PBEsol predicts that Be and Hf co-doped wurtzite GaN (8.33% and 8.33% of cation sites, respectively) (zero stress, one Ga40Be4Hf4N48 special quasirandom structure (SQS), single-domain) (remark: the same calculation in r2SCAN+rVV10 missed its lab check) has a piezo coefficient d33 of 4.0 pm/V, a piezo coefficient d31 of -1.9 pm/V, a piezo coefficient d15 of -3.1 pm/V and a d33,f (clamped film, along c) of 2.84 pm/V.
PBEsol predicts that polar orthorhombic (Pca21) ZrO2 with Eu on 12.5% of the cation sites and compensating vacancies on 3.12% of the O sites (stress-free, one quasi-random Zr28Eu4O62 cell, single domain, axis 1 the long one and 3 along the polarization as counted from fluorite) (remark: not checked against measurements; a more distorted form of the stress-free polar phase is lower; functionals disagree widely) has a piezo coefficient d33 of -2.5 pm/V and a d33,f (clamped film, along c) of -2.84 pm/V.
PBEsol predicts that Pca2₁ HfO2 with Mg on 6.25% and Nb on 12.5% of the cation sites (zero stress, single Hf26Nb4Mg2O64 SQS, single domain, axis 1 ∥ long axis, axis 3 ∥ P (fluorite reference)) (remark: not checked against measurements) has a piezo coefficient d33 of -1.8 pm/V, a piezo coefficient d31 of -4.7 pm/V, a piezo coefficient d32 of -2.0 pm/V, a piezo coefficient d15 of -3.3 pm/V, a piezo coefficient d24 of 8.4 pm/V and a d33,f (clamped film, along c) of -3.73 pm/V.
r2SCAN gives Hf0.75Zr0.25O2:Mg (Pca2₁, 3.12% cation-site substitution, 1.56% of O sites vacant for charge balance) (zero stress, single Hf23Zr8MgO63 SQS, single domain, axis 1 ∥ long axis, axis 3 ∥ P (fluorite reference)) (remark: not checked against measurements) a piezo coefficient d33 of -1.3 pm/V, a piezo coefficient d31 of -3.5 pm/V, a piezo coefficient d32 of -2.2 pm/V, a piezo coefficient d15 of -3.5 pm/V, a piezo coefficient d24 of 7.1 pm/V and a d33,f (clamped film, along c) of -2.98 pm/V.
r2SCAN+rVV10 gives Pca2₁ Hf0.5Zr0.5O2 with Mg on 6.25% and W on 6.25% of the cation sites (zero stress, single Hf14Zr14Mg2W2O64 SQS, single domain, axis 1 ∥ long axis, axis 3 ∥ P (fluorite reference)) (remark: not checked against measurements) a piezo coefficient d33 of -2.5 pm/V, a piezo coefficient d31 of -4.8 pm/V, a piezo coefficient d32 of -1.9 pm/V, a piezo coefficient d15 of -4.0 pm/V, a piezo coefficient d24 of 7.8 pm/V and a d33,f (clamped film, along c) of -4.34 pm/V.
r2SCAN predicts that Pca2₁ ZrO2 with Sr on 6.25% and Ta on 12.5% of the cation sites (zero stress, single Zr26Ta4Sr2O64 SQS, single domain, axis 1 ∥ long axis, axis 3 ∥ P (fluorite reference)) (remark: not checked against measurements) has a piezo coefficient d33 of -0.8 pm/V, a piezo coefficient d31 of -8.7 pm/V, a piezo coefficient d32 of -3.7 pm/V, a piezo coefficient d15 of -4.6 pm/V, a piezo coefficient d24 of 12.8 pm/V and a d33,f (clamped film, along c) of -3.97 pm/V.
r2SCAN predicts that Pca2₁ ZrO2 with Ba on 3.12% and Mo on 3.12% of the cation sites (zero stress, single Zr30BaMoO64 SQS, single domain, axis 1 ∥ long axis, axis 3 ∥ P (fluorite reference)) (remark: not checked against measurements; uncertain, as one strain is very soft) has a piezo coefficient d33 of -4.1 pm/V, a piezo coefficient d31 of -15.8 pm/V, a piezo coefficient d32 of -1.7 pm/V, a piezo coefficient d15 of -8.7 pm/V and a piezo coefficient d24 of 10.1 pm/V.
r2SCAN predicts that Be and Ti co-doped wurtzite AlN (4.17% and 4.17% of cation sites, respectively) (zero stress, one Al44Be2Ti2N48 special quasirandom structure (SQS), single-domain) (remark: the same calculation in r2SCAN+rVV10 missed its lab check) has a piezo coefficient d33 of 5.4 pm/V, a piezo coefficient d31 of -2.1 pm/V, a piezo coefficient d15 of -2.0 pm/V and a d33,f (clamped film, along c) of 4.16 pm/V.